zinc bromide (ZnBr2) (P42/nmc), Ga atom occupying a Zn lattice site (Ga_Zn), on 1 of 8 sublattice sites by r²SCAN+D3(BJ) => net spin moment of the cell 1 μB, largest spin moment on one atom 0.325 μB
Lu2ScAlO6 (R3), Zr substituting for Sc, 1 in 4 by r²SCAN+rVV10 => net spin moment of the cell 1 μB, largest spin moment on one atom 0.164 μB
LiNbO3-type MgTiO3 (R3c), V substituting for Ti, 1 in 8 by r2SCAN => net spin moment of the cell 0.999 μB, largest spin moment on one atom 0.972 μB
Bi3AsS6 (Cmc21), Sb substituting for S (next to 1 As and 3 Bi), 1 in 24 by BEEF-vdW => net spin moment of the cell 0.999 μB, largest spin moment on one atom 0.251 μB
Ga2InN2As (P3m1), neutral Ga monovacancy (V_Ga) (next to 4 As), simulation box of 48 atoms by HSE06 (remark: doubtful) => net spin moment of the cell 0.000 μB, largest spin moment on one atom 0.000 μB
PbAgCsF6 (P312), neutral Li in an interstitial position (Li_i), simulation box of 27 atoms by HSE06 (remark: doubtful: two programs disagree under PBEsol) => net spin moment of the cell 1 μB
Al4GaBN6 (P3), neutral B monovacancy (V_B), simulation box of 72 atoms by r2SCAN => net spin moment of the cell 3 μB, largest spin moment on one atom 0.547 μB
α-CuI2O6, N atom occupying an O lattice site (N_O) (site 3 of 6), on 1 of 24 sublattice sites by HLE16 (remark: doubtful: the moment doesn't fit the electron count, so bands are partly filled on this k-mesh) => net spin moment of the cell 2.012 μB, largest spin moment on one atom 1.031 μB
Mo2WS3Se3 (P3m1), neutral Mo monovacancy (V_Mo) (next to 3 S and 3 Se), simulation box of 36 atoms by rVV10 (remark: doubtful: the moment doesn't fit the electron count, so bands are partly filled on this k-mesh) => net spin moment of the cell 1.439 μB, largest spin moment on one atom 0.210 μB
MnLa4OS6 (P63mc), F atom occupying an O lattice site (F_O), on 1 of 4 sublattice sites by PBEsol (remark: not the ground state) => net spin moment of the cell 19 μB, largest spin moment on one atom 4.067 μB
HfCl2Br2 (P2/c), vanadium atom occupying a Hf lattice site, on 1 of 6 sublattice sites by optB88-vdW => net spin moment of the cell 1 μB, largest spin moment on one atom 1.027 μB
ilmenite-type zinc metagermanate (R-3), Au atom occupying a Zn lattice site (Au_Zn), on 1 of 8 sublattice sites by AM05 => net spin moment of the cell 1 μB, largest spin moment on one atom 0.488 μB
osmium disilicide (OsSi2) (Cmce), Mn atom occupying an Os lattice site (Mn_Os) (site 2 of 2), on 1 of 8 sublattice sites by r2SCAN => net spin moment of the cell 1 μB, largest spin moment on one atom 1.410 μB
UPO4Cl (Cmcm), S atom occupying a Cl lattice site (S_Cl), on 1 of 4 sublattice sites by r2SCAN => net spin moment of the cell 7 μB, largest spin moment on one atom 1.963 μB
InAgMg2S4 (I-42m), Bi atom occupying a Mg lattice site (Bi_Mg), on 1 of 10 sublattice sites by PBEsol (remark: doubtful) => net spin moment of the cell 0.249 μB, largest spin moment on one atom 0.054 μB
Rb3TeF (Pm-3m), Sb substituting for Te, 1 in 7 by r2SCAN => net spin moment of the cell 1 μB
magnesium metagermanate ilmenite, Mo atom occupying a Mg lattice site (Mo_Mg), on 1 of 8 sublattice sites by r2SCAN => net spin moment of the cell 2.074 μB
copper metasilicate (CuSiO3) (P21/m), Hf atom occupying a Cu lattice site (Hf_Cu), on 1 of 6 sublattice sites by optPBE-vdW (remark: not the ground state) => net spin moment of the cell 3 μB, largest spin moment on one atom 0.515 μB
In2Mg3O6 (R3m), Pb atom occupying an In lattice site (Pb_In) (5-fold site), on 1 of 6 sublattice sites by r2SCAN (remark: doubtful: the moment doesn't fit the electron count, so bands are partly filled on this k-mesh) => net spin moment of the cell 0.875 μB, largest spin moment on one atom 0.170 μB
ordered W0.25Mo0.75S0.5Te1.5 (Cm), neutral Te monovacancy (V_Te) (site 5 of 6), simulation box of 24 atoms by HSE06 (remark: doubtful) => net spin moment of the cell 0.500 μB, largest spin moment on one atom 0.384 μB
tetragonal silver indium sulfide, W atom occupying an In lattice site (W_In), on 1 of 8 sublattice sites by r2SCAN => net spin moment of the cell 1.071 μB, largest spin moment on one atom 0.745 μB
ordered MgSe0.25Te0.75 (R3m), Bi atom occupying a Se lattice site (Bi_Se), on 1 of 4 sublattice sites by r²SCAN+D3(BJ) => net spin moment of the cell 1 μB, largest spin moment on one atom 0.450 μB
KCuS (Pnma), Ni substituting for Cu, 1 in 8 by PBEsol => net spin moment of the cell 1 μB, largest spin moment on one atom 0.671 μB
n = 2 Ruddlesden–Popper Ti2Sr3O7, Au atom occupying a Ti lattice site (Au_Ti), on 1 of 8 sublattice sites by B3PW91 (remark: doubtful) => net spin moment of the cell 0.500 μB, largest spin moment on one atom 0.242 μB